First-principles data

* Ti3InN (space group Pm-3m): r²SCAN average C_abs/V of a small sphere in water (λ = 400–700 nm) 11.8 μm² per μm³
* HfTeS (space group P3m1): r2SCAN+rVV10 average C_abs/V of a small sphere in water (λ = 400–700 nm) 19.0 μm² per μm³
* LaMg2Bi2 (space group P-3m1), wavelength: 633, thickness: 10: GGA-PBEsol average C_abs/V of a small sphere in water (λ = 400–700 nm) 11.3 μm² per μm³, average C_abs/V of a small sphere in water (λ = 700–1350 nm) 5.59 μm² per μm³, average interband ε2 from 800 to 2500 nm 10.4
* monoclinic CoTi₄Se₈ (space group No. 12), wavelength: 633, thickness: 10: r²SCAN average C_abs/V of a small sphere in water (λ = 400–700 nm) 13.3 μm² per μm³, average C_abs/V of a small sphere in water (λ = 700–1350 nm) 6.2 μm² per μm³, average interband ε2 from 800 to 2500 nm 15.1
* cubic Dy₂V₂O₇ (space group No. 227): r²SCAN average C_abs/V of a small sphere in water (λ = 400–700 nm) 3.8 μm² per μm³
* rhombohedral In₃Se₄ (space group No. 166), wavelength: 633, thickness: 10: GGA-PBEsol average C_abs/V of a small sphere in water (λ = 400–700 nm) 8.2 μm² per μm³, average C_abs/V of a small sphere in water (λ = 700–1350 nm) 8.68 μm² per μm³, average interband ε2 from 800 to 2500 nm 7.0
* CrB-type LaGa (space group No. 63), wavelength: 633, thickness: 10: GGA-PBEsol average C_abs/V of a small sphere in water (λ = 400–700 nm) 19.6 μm² per μm³, average C_abs/V of a small sphere in water (λ = 700–1350 nm) 5.2 μm² per μm³, average interband ε2 from 800 to 2500 nm 37.2
* Y10In3Bi3 (space group P-62m), wavelength: 633, thickness: 10: GGA-PBEsol average C_abs/V of a small sphere in water (λ = 400–700 nm) 17.6 μm² per μm³, average C_abs/V of a small sphere in water (λ = 700–1350 nm) 5.3 μm² per μm³, average interband ε2 from 800 to 2500 nm 26.7
* Cr3Si-type Ti₃Hg: r²SCAN average C_abs/V of a small sphere in water (λ = 400–700 nm) 18.1 μm² per μm³
* tetragonal Mn₆RhPt (space group No. 123): r²SCAN average C_abs/V of a small sphere in water (λ = 400–700 nm) 12.4 μm² per μm³
* trigonal vanadium ditelluride (VTe₂) (space group No. 164): r²SCAN average C_abs/V of a small sphere in water (λ = 400–700 nm) 16.1 μm² per μm³
* Nb8Fe (space group R-3), wavelength: 633, thickness: 10: r2SCAN+rVV10 average C_abs/V of a small sphere in water (λ = 400–700 nm) 12.3 μm² per μm³, average C_abs/V of a small sphere in water (λ = 700–1350 nm) 3.2 μm² per μm³, average interband ε2 from 800 to 2500 nm 60.6
* orthorhombic Ti₂NbSn (space group No. 63), wavelength: 633, thickness: 10: GGA-PBEsol average C_abs/V of a small sphere in water (λ = 400–700 nm) 11.8 μm² per μm³, average C_abs/V of a small sphere in water (λ = 700–1350 nm) 4.5 μm² per μm³, average interband ε2 from 800 to 2500 nm 41.6
* Li3Ni4CoO8 (space group C2/m): r²SCAN average C_abs/V of a small sphere in water (λ = 400–700 nm) 6.4 μm² per μm³
* orthorhombic Cr₅Ga (space group No. 65): r²SCAN average C_abs/V of a small sphere in water (λ = 400–700 nm) 9.0 μm² per μm³
* Ca8Mn3N8 (space group C2/m): r²SCAN average C_abs/V of a small sphere in water (λ = 400–700 nm) 9.3 μm² per μm³
* rhombohedral CuNi₃O₆ (space group No. 146): r²SCAN average C_abs/V of a small sphere in water (λ = 400–700 nm) 18.3 μm² per μm³
* YPtBi (space group F-43m): r2SCAN+rVV10 average C_abs/V of a small sphere in water (λ = 400–700 nm) 10.8 μm² per μm³
* monoclinic NbCo₂B (space group No. 14), wavelength: 920, thickness: 10: GGA-PBEsol average C_abs/V of a small sphere in water (λ = 400–700 nm) 9.3 μm² per μm³, average C_abs/V of a small sphere in water (λ = 700–1350 nm) 3.28 μm² per μm³, average interband ε2 from 800 to 2500 nm 46.1
* tetragonal CaNi₂Ge₂ (space group No. 139): r²SCAN average C_abs/V of a small sphere in water (λ = 400–700 nm) 22.1 μm² per μm³
* MgTa2N3 (space group P63/mcm): r²SCAN average C_abs/V of a small sphere in water (λ = 400–700 nm) 11.2 μm² per μm³
* monoclinic Ni₂GaS₃ (space group No. 9): r²SCAN average C_abs/V of a small sphere in water (λ = 400–700 nm) 12.3 μm² per μm³
* hexagonal Sc₂Fe₃Si (space group No. 194): r²SCAN average C_abs/V of a small sphere in water (λ = 400–700 nm) 14.2 μm² per μm³
* hexagonal Zr₅Al₃N (space group No. 193), wavelength: 920, thickness: 10: r²SCAN average C_abs/V of a small sphere in water (λ = 400–700 nm) 16.4 μm² per μm³, average C_abs/V of a small sphere in water (λ = 700–1350 nm) 4.7 μm² per μm³, average interband ε2 from 800 to 2500 nm 33.2